* AgZn2GaTe4 [I-42m]: r²SCAN magnetic moment per atom 0.0 μ_B/atom
* Hf3TiAl3 [P6mm]: r²SCAN magnetic moment per atom 0.0 μ_B/atom
* Nb2B [P42/mnm]: r²SCAN magnetic moment per atom 0.0 μ_B/atom
* C6Cl6 [P21/c]: HSE06+D3 magnetic moment per atom 0.0 μ_B/atom
* Th3N4 [I-43d]: r²SCAN magnetic moment per atom 0.0 μ_B/atom
* BiB2S4 [P4/nnc]: r²SCAN magnetic moment per atom 0.0 μ_B/atom
* (SF3)(BF4) [P63mc]: r2SCAN+rVV10 magnetic moment per atom 0.0 μ_B/atom
* SiC [P6222]: r2SCANh magnetic moment per atom 0.0 μ_B/atom
* Ga3GeSbAs2 [Pmn21]: r2SCAN+rVV10 magnetic moment per atom 0.0 μ_B/atom
* CuMgAuSiTe4 [I-4]: HSE06+D3 magnetic moment per atom 0.0 μ_B/atom
* GaVO4 [P2/c]: HSEsol magnetic moment per atom 0.0 μ_B/atom
* MgHf3S6 [C2/m]: r2SCAN+rVV10 magnetic moment per atom 0.0 μ_B/atom